First-principles data

r2SCAN-L run on tetragonal Ti2FeIr2NiAl2 [P-4m2] finished: electronic density of states near the Fermi level (within about 0.2 eV) = 0.473 states/eV per atom
SCAN run on tetragonal ZrCr5Ga2 [P-4m2] finished: electronic density of states near the Fermi level (within about 0.2 eV) = 0.795 states/eV per atom